First-principles data

Compound	Space group	Case	Method	Work function [eV]
monoclinic Zr3TaC4	C2/m, no. 12	(31-1) slab	r2SCAN	3.57